Computed values

When O at the asymmetric 104° grain boundary (2 -3 5)/(-1 0 -1) in MnP-type NiSi (lowest configuration found in the search, areal density 3.16 solute atoms/nm²) is calculated with RPBE (remark: not checked against measurements; the solute changed the boundary's structure; may depend on the cell's size), the mean segregation energy E_seg per solute atom referenced to the lowest-energy site in bulk NiSi (negative = favorable) is -2.64 eV.